Simulation summary

We ran HSE on a Ga vacancy containing extra H near the interface of amorphous SiO2 on amorphous InGaZnO4 (2.6 Å from interface 1 on the amorphous InGaZnO4 side) (remark: one site in one model; the glass itself may hold the carrier; includes a wider rearrangement of the stack; this method missed its lab check) and found that its trap energy E_T − E_V for the +3/+2 transition, with respect to the a-InGaZnO4 valence band is 0.78 eV.